DFT results

1. Si4C3Ge in P3m1: rev-vdW-DF2 density of states within about 0.2 eV of the Fermi level 0.218 states/eV per atom
2. Lu₂O₆ScTi in I4/m: MACE-MPA-0 (machine-learned potential) (remark: without LO-TO splitting) highest zone-center phonon frequency 749 cm⁻¹
3. AsIn₃PSb in Imm2: PET-MAD-S 1.6+D3(BJ) (machine-learned potential) volume 29.1 Å³ per atom
4. ReS₂Se₂W in P-6m2, +0.75% biaxial strain parallel to (0001): r2SCAN+rVV10 volume 19.1 Å³ per atom